r2SCAN run on low-density a-InGaZnO4 (ρ = 5.24 g/cm³), O atom (bonded to 2 In and 1 Ga; 2.68 Å from the defect) at an O vacancy (charge 0; the missing O was bonded to 1 Ga and 3 Zn; nearest metals Ga at 1.6 Å, Zn at 1.7 Å, Zn at 2.5 Å, Zn at 2.6 Å and Zn at 3.7 Å) (remark: such values missed their lab check; a learned potential made the glass) finished: C_Q(¹⁷O) = 5.97 MHz, electric field gradient asymmetry parameter = 0.35